Calculated properties

Compound & Case & Method & Remark & Result \\
\hline
non-crystalline In–Ga–Zn oxide with [In]:[Ga]:[Zn] = 1:3:6 & In atom (bonded to 5 O at 2.02 to 2.20 Å), defect-free quenched configuration #7 & DFT (r2SCAN) & such values missed their lab check, which had only other elements; a learned potential made the glass & C_Q (e²qQ/h) of ¹¹⁵In 167 MHz; electric field gradient asymmetry parameter 0.85 \\
Ge(100)-(2×1), with one OH and one H on each dimer, and every OH on the same side of the row & etch step (*Ge)2(*GeH)Ge(OH) + HBr(g) → (*Ge)2(*GeH)GeBr + H2O(g) (HBr replacing OH), at the Ge that starts bonded to O at 1.80, Ge at 2.44, Ge at 2.45 and Ge at 2.52 Å, whose 1.80 Å bond breaks, 1.28 nm² cell & r²SCAN+rVV10 & this method missed its lab check on barriers; a higher saddle may lie on the way; the saddle covers only a later part of the step; the saddle covers only part of the step & reverse barrier height measured from the adsorbed product state 0.64 eV \\
amorphous In-Ga-Zn oxide (In:Ga:Zn = 2:1:3) & O atom (neighbours Ga at 1.84 Å (which has 4 O), Zn at 2.00 Å (4 O), In at 2.14 Å (6 O), In at 2.36 Å (6 O)), defect-free, quenched sample 5 & r²SCAN ΔSCF & not checked against measurements; a learned potential made the glass & O 1s BE shift vs. mean O BE of the defect-free film 0.31 eV \\
Al(dmap)(CH3)2 adsorbed on Al-terminated θ-CuAl2(001) precovered with 3.3 dmap per nm² & 1.83 nm² cell, dmap: 1-dimethylamino-2-propoxide & optB88-vdW//rev-vdW-DF2 & the same calculation in rev-vdW-DF2 missed its lab check on clean surfaces & adsorption energy (negative values indicate binding) -0.86 eV \\